Q: What does DFT (PBE) give for Rb2Mg2SbBi [#99] (ε = +2% along [001], all other strain components zero)?
A: The E_strained − E_unstrained is 0.969 meV per atom and the uniaxial stress (tension positive) is 0.430 GPa.